Simulation summary

When a (001)-oriented surface of GaAl3N4 (gallium aluminum nitride) in Pm (AlN-terminated, with AlN and AlN beneath, from the bulk band edges) is calculated with r2SCAN, the electron affinity (EA) is 1.96 eV.
We ran r2SCAN on a (100)-oriented surface of antiperovskite SnCa3O (terminated by a half layer of Ca2O, with CaSn beneath) (remark: The ionisation energy lies outside the usual range, so it may be wrong) and found that its outward relaxation of surface Ca atoms relative to the slab center is -0.21 angstrom and its outward relaxation of surface O atoms relative to the slab center is -0.16 angstrom.
We ran r2SCAN on a self-trapped electron in LiCaTmF6 in P42nm and found that its trapping energy is 1.38 eV and its activation energy for hopping is 0.79 eV.
We ran r2SCAN with HSE06 band edges on an O vacancy in CaZnO2 (calcium zinc oxide) in Pna21 (on the 4a site, fractional coordinates 0.1, 0.14, 0.45) (remark: further charges may be stable) and found that its photoluminescence linewidth at 300 K for recombination of a valence-band hole with the defect in charge state +1 is 0.58 eV.